Computed values

| formula | system | functional | remark | result |
|---|---|---|---|---|
| substrate-free Hf₀.₅Zr₀.₅O₂ film with a thickness of 8 cation layers, cut parallel to the (010) plane of the polar Pca21 crystal | polar axis c, Hf and Zr in alternate planes, in-plane lattice relaxed, with areas as cut, bare | HSE06 on r2SCAN+rVV10 geometries | this method missed its lab check; the k-mesh can miss a band edge | ionisation potential from the bulk valence band maximum averaged over the two faces 8.49 eV |
| free-standing (112) slab of tetragonal (P42/nmc) ZrO₂ with 8 cation layers | indexed on a 3.6 × 3.6 × 5.2 Å cell, with 1 HCl taken up on each face per 37 Å² cell | one-shot HSE06 on r2SCAN+rVV10 orbitals and geometries | this method missed its lab check; it may have no barrier to the lower form; sensitive to the arrangement of H; only metastable; the k-mesh can miss a band edge | bulk-referenced ionization potential on the side with the higher vacuum level 9.59 eV; ionization energy from the bulk VBM at the surface with the lower vacuum level 9.34 eV |
| unsupported 8-cation-layer HfO₂ (110) slab cleaved from the monoclinic P21/c phase | at -3% biaxial strain, bare | one-shot HSE06 on r2SCAN+rVV10 orbitals and geometries | this method missed its lab check; the k-mesh can miss a band edge | ionisation potential from the bulk valence band maximum averaged over the two faces 7.19 eV |